Simulation summary

- InGaZnO4 (amorphous, quench rate = 3 K/ps), O atom (bonded to 3 In and 1 Zn at 1.96 to 2.36 Å), defect-free quenched configuration #4: HSE06 on r2SCAN geometries (remark: such values missed their lab check; a learned potential made the glass) ¹⁷O NMR quadrupolar coupling parameter C_Q -2.42 MHz
- amorphous In-Zn oxide (In:Zn = 1:3), O atom (bonded to 4 Zn; 3.42 Å from the defect) at an O vacancy holding one H (charge +1; as H on metal; the missing O was bonded to 1 In and 3 Zn; nearest metals Zn at 1.9 Å, In at 2.1 Å, Zn at 2.3 Å, Zn at 2.8 Å and Zn at 3.2 Å): HSE06 on r2SCAN geometries (remark: such values missed their lab check; a learned potential made the glass) ¹⁷O NMR quadrupolar coupling parameter C_Q 3.57 MHz
- amorphous indium zinc oxide with an atomic In:Zn ratio of 1:1, O atom (bonded to 2 In and 2 Zn; 2.92 Å from the defect) at an O vacancy (charge +2; the missing O was bonded to 3 In and 1 Zn; nearest metals Zn at 2.1 Å, In at 2.4 Å, In at 2.6 Å, In at 2.7 Å and Zn at 2.8 Å): LAK on r2SCAN geometries (remark: such values missed their lab check; a learned potential made the glass) ¹⁷O NMR quadrupolar coupling parameter C_Q -1.57 MHz
- amorphous multicomponent oxide with In, Ga and Zn cations in a mole ratio of 2:2:1, O atom (bonded to 2 In and 1 Ga; 2.94 Å from the defect) at interstitial H (charge -1; as a hydroxyl; nearest metals In at 2.6 Å, In at 2.8 Å, In at 2.9 Å, Ga at 3.0 Å and In at 3.1 Å): LAK on r2SCAN geometries (remark: such values missed their lab check; a learned potential made the glass; the structure isn't a minimum in HSE06; metals trap two of the electrons, and in HSE06 such forms are almost never as stable as charge +1; includes a lasting rearrangement of the glass) ¹⁷O NMR quadrupolar coupling parameter C_Q 4.40 MHz
- amorphous In-Ga-Zn oxide (In:Ga:Zn = 1:1:4), O atom (bonded to 3 In; to 3 In and 1 Zn without the defect; 2.49 Å from the defect) at interstitial H (charge -1; as H on metal; nearest metals Zn at 1.6 Å, Zn at 1.8 Å, In at 2.9 Å, Zn at 3.0 Å and In at 3.3 Å): r2SCAN (remark: such values missed their lab check; a learned potential made the glass; usually not the lowest form at this charge) ¹⁷O NMR quadrupolar coupling parameter C_Q 4.42 MHz, EFG asymmetry parameter η 0.32
- amorphous Ga2O3, O atom (bonded to 3 Ga; 2.91 Å from the defect) at an O vacancy (charge +2; the missing O was bonded to 3 Ga; nearest metals Ga at 1.7 Å, Ga at 2.0 Å, Ga at 2.0 Å, Ga at 3.0 Å and Ga at 3.5 Å): HSE06 on r2SCAN geometries (remark: such values missed their lab check; a learned potential made the glass; includes a lasting rearrangement of the glass) ¹⁷O NMR quadrupolar coupling parameter C_Q 6.65 MHz
- amorphous multicomponent oxide with In, Ga and Zn cations in a mole ratio of 1:3:2, O atom (bonded to 1 In and 2 Ga; 3.45 Å from the defect) at an O vacancy (charge 0; the missing O was bonded to 1 In, 1 Ga and 1 Zn; nearest metals Ga at 1.4 Å, Zn at 1.6 Å, In at 2.4 Å, Ga at 3.1 Å and In at 3.4 Å): LAK on r2SCAN geometries (remark: such values missed their lab check; a learned potential made the glass) ¹⁷O NMR quadrupolar coupling parameter C_Q -4.73 MHz
- amorphous multicomponent oxide with In, Ga and Zn cations in a mole ratio of 10:1:1, O atom (bonded to 3 In and 1 Zn; 3.54 Å from the defect) at interstitial H (charge +1; as a hydroxyl; nearest metals In at 2.6 Å, In at 2.6 Å, Ga at 2.7 Å, In at 3.1 Å and Zn at 3.2 Å): HSE06 on r2SCAN geometries (remark: such values missed their lab check; a learned potential made the glass) ¹⁷O NMR quadrupolar coupling parameter C_Q -2.90 MHz
- amorphous multicomponent oxide with In, Ga and Zn cations in a mole ratio of 1:1:2, O atom (bonded to 1 In, 1 Ga and 2 Zn at 1.87 to 2.17 Å), defect-free quenched configuration #2: LAK on r2SCAN geometries (remark: such values missed their lab check; a learned potential made the glass; the sign means little, as η is near 1) ¹⁷O NMR quadrupolar coupling parameter C_Q 1.93 MHz
- amorphous multicomponent oxide with In, Ga and Zn cations in a mole ratio of 2:1:1, O atom (bonded to 2 Ga and 2 Zn; 3.10 Å from the defect) at an O vacancy holding two H (charge +2; as one H on metal and a hydroxyl; the missing O was bonded to 2 Ga and 1 Zn; nearest metals Ga at 1.8 Å, Ga at 1.9 Å, Zn at 2.1 Å, Ga at 2.5 Å and Ga at 3.7 Å): LAK on r2SCAN geometries (remark: such values missed their lab check; a learned potential made the glass) ¹⁷O NMR quadrupolar coupling parameter C_Q -3.13 MHz
- amorphous indium gallium oxide with an atomic In:Ga ratio of 1:1, O atom (bonded to 2 In and 1 Ga; 3.39 Å from the defect) at an O vacancy holding two H (charge +2; as one H on metal and a hydroxyl; the missing O was bonded to 2 In and 1 Ga; nearest metals Ga at 1.9 Å, In at 2.3 Å, In at 2.3 Å, Ga at 3.6 Å and In at 3.7 Å): HSE06 on r2SCAN geometries (remark: such values missed their lab check; a learned potential made the glass) ¹⁷O NMR quadrupolar coupling parameter C_Q 5.64 MHz
- amorphous multicomponent oxide with In, Ga and Zn cations in a mole ratio of 4:2:3, O atom (bonded to 2 In and 2 Zn at 1.92 to 2.27 Å), defect-free quenched configuration #5: HSE06 on r2SCAN geometries (remark: such values missed their lab check; a learned potential made the glass) ¹⁷O NMR quadrupolar coupling parameter C_Q 3.68 MHz
- amorphous indium zinc oxide with an atomic In:Zn ratio of 1:2, O atom (bonded to 1 In and 3 Zn; to 1 In and 2 Zn without the defect; 3.61 Å from the defect) at an O vacancy holding two H (charge 0; as two H on metals; the missing O was bonded to 4 In; nearest metals In at 2.3 Å, In at 2.6 Å, In at 2.6 Å, In at 2.8 Å and Zn at 3.0 Å): HSE06 on r2SCAN geometries (remark: such values missed their lab check; a learned potential made the glass) ¹⁷O NMR quadrupolar coupling parameter C_Q -1.33 MHz